Simulation summary

Crystal	Space group	Functional	Shear modulus [GPa]	Young's modulus [GPa]
Mg2ZnF6	P42/mnm	r2SCAN	48	126
V8Al3B6	Cmmm	r2SCAN	145.4	345
BiHo3O3	C2/m	r2SCAN	49	129
YRh3C	Pm-3m	r2SCAN	82	218
Zn4MgTm	F-43m	r2SCAN	38.4	98.9
TaCsB2O6	P-62m	r2SCAN	34	94
TaUCsO6	Pnma	r2SCAN	50	121
weberite-type TaHo3O7	-	r2SCAN	91	229
MgHgC2O6	R-3	r2SCAN	34	92
AlNb12Ge2Sb	Fm-3	PBEsol	60	162
LuCrC2	P63/mmc	r2SCAN	135.9	324
HgSnB2O6	R-3	r2SCAN	40.6	111